r²SCAN gives the amorphous Al2O3/Ag3Ni interface (remark: a learned potential made the glass) a work function of the parted electrode of 4.210 eV and a unrelaxed work of separation of 0.663 J/m².

r²SCAN gives the amorphous HfO2/Ag3Zr interface (remark: a learned potential made the glass) a work function of the parted electrode of 3.764 eV and a unrelaxed work of separation of 1.352 J/m².

r²SCAN predicts that Re3Y on amorphous HfO2 (remark: a learned potential made the glass) has a work function of the parted electrode of 3.006 eV and a unrelaxed work of separation of 3.345 J/m².

r²SCAN predicts that the amorphous Al2O3/crystalline IrTa interface (remark: a learned potential made the glass) has a work function of the parted electrode of 4.560 eV and a unrelaxed work of separation of 3.633 J/m².

r²SCAN gives the amorphous HfO2/Au3La interface (remark: a learned potential made the glass) a work function of the parted electrode of 2.794 eV and a unrelaxed work of separation of 2.363 J/m².

r²SCAN gives the amorphous Al2O3/largely disordered TiTl interface, interfacial oxygen 4.5 nm⁻² (remark: a learned potential made the glass) a work function of the parted electrode of 4.246 eV.

r²SCAN gives the amorphous Al2O3/largely disordered HfPt interface, interfacial oxygen 2 nm⁻² (remark: a learned potential made the glass) a work function of the parted electrode of 3.776 eV and a unrelaxed work of separation of 3.801 J/m².

r²SCAN predicts that the amorphous Al2O3/crystalline NbRh interface, interfacial oxygen 2 nm⁻² (remark: a learned potential made the glass) has a work function of the parted electrode of 4.770 eV and a unrelaxed work of separation of 2.986 J/m².

r²SCAN predicts that the amorphous HfO2/crystalline Nb3W interface, interfacial oxygen 2 nm⁻² (remark: a learned potential made the glass) has a work function of the parted electrode of 4.678 eV and a unrelaxed work of separation of 3.231 J/m².

r²SCAN predicts that the amorphous HfSiO4/largely disordered Ca3Zn interface (remark: a learned potential made the glass) has a work function of the parted electrode of 2.754 eV and a unrelaxed work of separation of 2.574 J/m².

r²SCAN predicts that the amorphous Al2O3/crystalline OsPt interface, interfacial oxygen 2 nm⁻² (remark: a learned potential made the glass) has a work function of the parted electrode of 5.815 eV and a unrelaxed work of separation of 1.256 J/m².

r²SCAN gives the amorphous ZrO2/largely disordered Ti3La interface (remark: a learned potential made the glass) a work function of the parted electrode of 3.104 eV and a unrelaxed work of separation of 4.738 J/m².

r²SCAN predicts that the amorphous HfO2/crystalline CrRu interface, interfacial oxygen 4.5 nm⁻² (remark: a learned potential made the glass) has a work function of the parted electrode of 5.315 eV and a unrelaxed work of separation of 2.413 J/m².

r²SCAN gives the amorphous HfO2/crystalline Ti interface, interfacial oxygen 7 nm⁻² (remark: a learned potential made the glass) a work function of the parted electrode of 4.371 eV and a unrelaxed work of separation of 3.892 J/m².

r²SCAN predicts that the amorphous ZrO2/crystalline TaN interface, interfacial oxygen 4.5 nm⁻² (remark: a learned potential made the glass) has a work function of the parted electrode of 6.284 eV.

r²SCAN gives the amorphous Al2O3/crystalline Rh interface, interfacial oxygen 4.5 nm⁻² (remark: a learned potential made the glass) a work function of the parted electrode of 5.926 eV and a unrelaxed work of separation of 1.633 J/m².

r²SCAN predicts that crystalline WN on amorphous HfSiO4 with 2 O/nm² between them (remark: a learned potential made the glass) has a work function of the parted electrode of 4.871 eV and a unrelaxed work of separation of 2.140 J/m².

r²SCAN predicts that the amorphous HfSiO4/crystalline AuRu interface, interfacial oxygen 7 nm⁻² (remark: a learned potential made the glass) has a work function of the parted electrode of 5.921 eV and a unrelaxed work of separation of 1.541 J/m².

r²SCAN gives the amorphous Al2O3/Nb3Rh interface (remark: a learned potential made the glass) a work function of the parted electrode of 3.877 eV and a unrelaxed work of separation of 2.800 J/m².

r²SCAN gives Bi3Ni on amorphous HfO2 (remark: a learned potential made the glass) a work function of the parted electrode of 4.048 eV and a unrelaxed work of separation of 0.163 J/m².

r²SCAN gives the amorphous HfSiO4/crystalline W3TiC4 interface, interfacial oxygen 7 nm⁻² (remark: a learned potential made the glass) a work function of the parted electrode of 5.365 eV.

r²SCAN gives the amorphous ZrO2/largely disordered BaHf interface, interfacial oxygen 2 nm⁻² (remark: a learned potential made the glass) a work function of the parted electrode of 2.645 eV and a unrelaxed work of separation of 3.556 J/m².

r²SCAN predicts that the amorphous Al2O3/crystalline Cu3Ni interface, interfacial oxygen 7 nm⁻² (remark: a learned potential made the glass) has a work function of the parted electrode of 5.841 eV and a unrelaxed work of separation of 2.709 J/m².

r²SCAN gives the amorphous HfO2/largely disordered TiTl interface, interfacial oxygen 4.5 nm⁻² (remark: a learned potential made the glass) a work function of the parted electrode of 4.164 eV.

r²SCAN gives the amorphous HfO2/crystalline Ni3Mo interface, interfacial oxygen 2 nm⁻² (remark: a learned potential made the glass) a work function of the parted electrode of 5.337 eV and a unrelaxed work of separation of 2.776 J/m².

r²SCAN gives the amorphous HfO2/crystalline MoRe interface, interfacial oxygen 2 nm⁻² (remark: a learned potential made the glass) a work function of the parted electrode of 5.171 eV and a unrelaxed work of separation of 3.676 J/m².

r²SCAN predicts that the amorphous ZrO2/Pt3Mo interface (remark: a learned potential made the glass) has a work function of the parted electrode of 4.898 eV and a unrelaxed work of separation of 2.240 J/m².

r²SCAN predicts that the amorphous HfSiO4/crystalline Ag interface (remark: a learned potential made the glass) has a work function of the parted electrode of 4.495 eV and a unrelaxed work of separation of 0.287 J/m².

r²SCAN predicts that the amorphous ZrO2/La3Pt interface (remark: a learned potential made the glass) has a work function of the parted electrode of 2.713 eV.

r²SCAN predicts that the amorphous Al2O3/crystalline NbAlC2 interface, interfacial oxygen 2 nm⁻² (remark: a learned potential made the glass) has a work function of the parted electrode of 4.643 eV and a unrelaxed work of separation of 2.655 J/m².

r²SCAN gives the amorphous ZrO2/crystalline Ni3Ir interface (remark: a learned potential made the glass) a work function of the parted electrode of 5.004 eV and a unrelaxed work of separation of 1.572 J/m².

r²SCAN predicts that the amorphous HfSiO4/crystalline HfMoC2 interface, interfacial oxygen 2 nm⁻² (remark: a learned potential made the glass) has a work function of the parted electrode of 5.121 eV and a unrelaxed work of separation of 2.173 J/m².